{"formula": "the reaction HCOOH* → HCO* + OH* on Ru(0001) precovered with 3.1 Me-amd per nm²", "case": "1.59 nm² cell, Me-amd: N,N'-dimethylacetamidinate", "xc": "harmonic transition-state theory on r2SCAN+rVV10//rev-vdW-DF2", "remark": "the same calculation in rev-vdW-DF2 missed its lab check on clean surfaces' barriers", "log10 of the forward rate constant in s⁻¹ (200 °C)": 8.7, "log10 of the forward rate constant in s⁻¹ (300 °C)": 9.1, "log10 of the forward rate constant in s⁻¹ (400 °C)": 9.5}
{"formula": "zinc-blende GaSb", "sg": "F-43m", "case": "S on Sb's site, charge +1, no free-carrier scattering, 1e20 defects/cm³", "xc": "PBEsol (partly with r2SCAN force constants) + T-matrix and Boltzmann transport", "remark": "the same calculation in r2SCAN missed its lab check on dopants that give free carriers; the defect's scattering is probably a little low; the host's gap nearly or wholly closes in this functional", "lattice thermal conductivity at 300 K (free paths limited by boundaries to 20 nm) [W/(m K)]": 3.40, "lattice thermal conductivity at 300 K (free paths limited by boundaries to 100 nm) [W/(m K)]": 6.98, "lattice thermal conductivity at 300 K (free paths limited by boundaries to 1000 nm) [W/(m K)]": 13.9}
{"formula": "gaseous CH2NHMe", "case": "name: methylaminomethyl radical", "xc": "binary-encounter-Bethe (BEB) theory on G0W0 levels//ωB97X-D3(BJ)", "remark": "not checked against measurements", "electron energy at the peak of the ionization cross section [eV]": 74}
{"formula": "Mn5 cluster on freestanding monolayer MoS₂ with one in 16 top S atoms missing", "case": "no reaction with the surface", "xc": "r2SCAN+rVV10", "remark": "this method missed its lab check; rests on an intact structure that is metastable against reacting with the surface; the flat form isn't level", "energy of the heaped or upright form less the flat-lying form [eV]": 0.04}